LaAgSi₂ [P2₁/m] by DFT-r2SCAN => mean Bader charge (La) 1.46 e, mean Bader charge (Ag) -0.40 e, mean Bader charge (Si) -0.53 e
Cs₂TeI₄Cl₂ [I4/mmm] by r2SCAN+SOC => valence spin splitting 0.00 meV, valence spin splitting coefficient α 0.00 eV Å, conduction spin splitting 0.00 meV, conduction spin splitting coefficient α 0.00 eV Å
SrIrCuAl₅ [Imm2] by DFT-r2SCAN => width of hyperbolic range 0.00 eV, mean interband ε2 from 800 to 2500 nm 38
Pd₅In [C2/m] by DFT-r2SCAN => absorption of a small sphere in water (400 to 700 nm) 19 μm²/μm³, absorption of a small sphere in water (700 to 1350 nm) 4.4 μm²/μm³